First-principles data

formula & symmetry & case & method & remark & result \\
\hline
ZrO$_{2}$(001) (monoclinic phase, bare surface) & - & etch step SF6(g) → F (on 2 Zr) + SF5 (on 1 O and 1 Zr) (SF6 breaking its S-F bond), simulation cell with a 1.07 nm² cross-section parallel to the surface & HSE06-D3(BJ)//r2SCAN+rVV10 & not checked against measurements; the surface is metastable, as it has a lower form & adsorption energy before reaction (negative if bound) -0.35 eV; reaction energy from the separated reactants to the product -3.15 eV \\
near-interface N_O plus H in an a-SiO$_{2}$/a-InGaZnO$_{4}$ stack & - & z = 3.0 Å into amorphous InGaZnO$_{4}$, with z = 0 at interface 1 & DFT (r2SCAN) & one site in one model; includes a wider rearrangement of the stack; an unsure charge correction; its depth differs with its charge; not checked against measurements & energy required to remove the H atom to a free neutral atom at fixed defect charge +4 3.37 eV \\
reaction Ru(EtCp)2* → Ru(cyclo[C(CHCH3)CHCHCHCH])(EtCp)* + H* on Ru(0001) precovered with 3.8 CO per nm² & - & 1.59 nm² of surface per periodic cell & r2SCAN+rVV10//rev-vdW-DF2 & the same calculation in rev-vdW-DF2 missed its lab check on clean surfaces' barriers & activation barrier relative to the adsorbed reactant 0.35 eV; ΔE$_{a}$,app (covered − clean), with gas-phase reference states -0.30 eV \\
ordered Ga$_{0.75}$Al$_{0.25}$P & P$\bar{4}$3m, No. 215 & point defect Zn$_\text{i}$, ordered phase of the alloy & hybrid DFT (HSE06) & - & Zn–P nearest-neighbour bond length for charge +2 2.39 Å \\
vacancy-compensated Ba-doped Pca2₁ Hf$_{0.5}$Zr$_{0.5}$O$_{2}$, Ba on 3.12% of cation sites and vacancies on 1.56% of O sites & - & film orientation (111), biaxial strain -2%, one Zr$_{16}$Hf$_{15}$BaO$_{63}$ SQS, switching path: uniform, via Pbcm, oxygen through the cation planes & DFT (LDA) & the same calculation in r2SCAN+rVV10 missed its lab check; real films switch at far lower fields & intrinsic E$_{c}$ from the steepest slope of the path (forward) 17.1 MV/cm; theoretical intrinsic coercivity from the steepest slope of the polarization-reversal path, backward 20.2 MV/cm \\
zinc-blende InP & F$\bar{4}$3m, No. 216 & point defect Zr$_\text{In}$, most stable geometry for each charge state & hybrid DFT (HSE06) & - & E$_{f}$(strained) − E$_{f}$(unstrained) for q = +1 at E$_{F}$ = E$_{VBM}$, hydrostatic ΔV/V$_{0}$ = -1.5% 24 meV; E$_{f}$(strained) − E$_{f}$(unstrained) for q = +1 at E$_{F}$ = E$_{VBM}$, hydrostatic ΔV/V$_{0}$ = +1.5% -22 meV; change in defect formation energy at -2% biaxial strain in the (001) plane for charge state +1, with the Fermi level at the VBM 90 meV; change in defect formation energy at +2% biaxial strain in the (001) plane for charge state +1, with the Fermi level at the VBM 90 meV; ΔE^f (q = +1, E$_{F}$ = E$_{v}$, σ ∥ [110], ε = -1%) 56 meV; ΔE^f (q = +1, E$_{F}$ = E$_{v}$, σ ∥ [110], ε = +1%) 23 meV \\
gaseous Rh(allyl)(CO)2 & - & name: (allyl)dicarbonylrhodium & G0W0@ωB97X-D3(BJ)//ωB97X-D3(BJ) & not checked against measurements & ionization energy of occupied level 13, counted from the highest, degenerate levels grouped 18.9 eV; ionization energy of occupied level 14, counted from the highest, degenerate levels grouped 22.0 eV; ionization energy of occupied level 15, counted from the highest, degenerate levels grouped 25.6 eV; ionization energy of occupied level 16, counted from the highest, degenerate levels grouped 34.6 eV \\
α-Bi$_{2}$Te$_{3}$ & - & point defect K$_\text{i}$, atoms exchanged with reservoirs of the pure elements & rev-vdW-DF2 with HSE06 band edges & a lower state may be missing; not converged with the cell's size; not checked against measurements & ΔH$_{f}$ (E$_{F}$ = E$_{VBM}$ + E$_{g}$/2) -0.55 eV; defect charge state q (E$_{F}$ at midgap) 1 e \\